First-principles data

- ferroelectric NbLiO<sub>3</sub>: WC calculated direct band gap 3.534 eV; vs lab value: smallest direct gap 3.8 eV (single crystal, optical absorption)
- Mo<sub>2</sub>W<sub>2</sub>S<sub>3</sub>Se<sub>5</sub> (P3m1), under biaxial strain of -1.6% in the (0001) plane: PBE+D3(BJ) calculated direct band gap 1.176 eV
- Zn<sub>2</sub>CdO<sub>3</sub> (Cm): vdW-DF-C09 calculated direct band gap 0.286 eV
- GaInTe<sub>2</sub> (I222): rSCAN calculated direct band gap 0.209 eV